{"formula": "SnS₂", "sg": "Fd3̄m", "xc": "hybrid DFT (HSE06)", "computed band-gap energy [eV]": 2.07, "experiment": "SnS2 (P-3m1): band gap = 2.31 eV"}
{"formula": "CdCN₂", "sg": "R3̄m", "case": "start: r²SCAN", "xc": "GW (G₀W₀@r²SCAN)", "computed band-gap energy [eV]": 4.22}
{"formula": "GeAs₄Te₇", "sg": "P3̄m1", "xc": "hybrid DFT (HSE06)", "computed band-gap energy [eV]": 0.54}
{"formula": "ordered Mg₀.₆Hg₀.₄S", "sg": "I4̄m2", "xc": "hybrid DFT (HSE06)", "computed band-gap energy [eV]": 1.97}
{"formula": "Cd₃RhK", "sg": "Imma", "xc": "r²SCAN+rVV10", "computed band-gap energy [eV]": 0.00}
{"formula": "NbTiYO₆", "sg": "Pna2₁", "xc": "r²SCAN+U", "computed band-gap energy [eV]": 3.63}
{"formula": "Pd₃Sc₅", "sg": "P4/mmm", "xc": "DFT (r2SCAN)", "computed band-gap energy [eV]": 0.00}
{"formula": "paraelectric LiNbO3", "sg": "R-3c", "xc": "hybrid DFT (HSE06)", "computed band-gap energy [eV]": 3.97, "experiment": "LiNbO3 (R3c): band gap = 4.0 eV (approximate)"}